Simulation summary

Formula	Symmetry	Case	Method	Remark	Result
tetragonal AgLaMgCa	P4mm	neutral calcium vacancy, 32-atom cell	DFT-PBEsol	-	mean radial shift ⟨Δr⟩ of the defect's first neighbours (negative if inward) -0.122 angstrom; maximum host-atom displacement 1.319 angstrom
monoclinic AgYSrSe₃	P2₁/m	-	DFT-PBEsol	-	cell volume per atom 25 Å3/atom
Mg2AuAg	P4/mmm	-	HSE12s	-	DOS within ~0.4 eV of EF 0.256 states/eV per atom
monoclinic Sc₂LaMg₉	C2/m	neutral scandium vacancy, 36-atom cell	DFT-r2SCAN	-	mean radial shift ⟨Δr⟩ of the defect's first neighbours (negative if inward) 0.051 angstrom; maximum host-atom displacement 0.121 angstrom
hexagonal BiMn₂Te	P6̄m2	-	DFT-HSE06	-	maximum local spin moment 4.210 Bohr magnetons
trigonal Al₃GaIn₂As₆	P3m1	neutral arsenic vacancy (site 2 of 6), 36-atom cell, from the pure elements	PET-OMat-S+D3(BJ) (machine-learned potential)	-	defect formation enthalpy ΔHf 1.8 eV
monoclinic Pd₅Pt₂	C2/m	-	PET-OMAD-S (machine-learned potential)	-	GH 46.91 GPa; Young's modulus E in the Hill approximation 131.5 GPa; isotropic Poisson ratio (VRH) 0.402; polycrystalline longitudinal elastic wave velocity vl 4.375 km s⁻¹; transverse elastic wave velocity in the polycrystal 1.771 km s⁻¹; elastic Debye temperature θD 244.1 K
tetragonal Bi₂Sc₂K₂Se	I4/mmm	neutral scandium vacancy, 35-atom cell, from the pure elements	DFT-HSE06	doubtful: it includes the strain energy of another functional's geometry	defect formation enthalpy ΔHf 2.2 eV
monoclinic Sc₅SbSe₅(100) surface	C2/m	5.8 Å film	TM	-	ionization potential (IP) 3.7 eV
In3GaAl2As6	Cm	Sn substituting for In (site 2 of 3), 1 in 9	DFT-HSE06	-	computed width of the largest electronic gap close to EF 0.933 eV; computed energy gap between occupied and unoccupied states 0.000 eV
orthorhombic GaAl₅In₂Sb₂As₆	Fmm2	-	DFT-HSE06	-	avg. distance from Ga to its 4 NNs 2.563 angstrom
W3MoCr2	P4/mmm	(101) surface, 5.8 Å film	DFT-HSE06	-	computed energy gap 0.0 eV
full-Heusler AlFeCo₂	-	platinum atom occupying an iron lattice site, 1 in 8	DFT-PBEsol	-	lattice parameter a 5.655 angstrom; average nearest-neighbor distance at the 8-coordinate dopant site 2.503 angstrom; volume change per atom 1.520 %
orthorhombic SnSc₄Mg₂Si₃	Amm2	-	PET-OMat-S (machine-learned potential)	-	ΔEf -0.6 eV/atom
CsK3Cu2P2	Pm	neutral Cs vacancy, 32-atom cell, from the pure elements	DFT-r2SCAN	-	defect formation enthalpy ΔHf 0.9 eV
orthorhombic CuSr₂O₂F₂	Fmmm	-	DFT (LDA)	-	DOS within ~0.4 eV of EF 0.123 states/eV per atom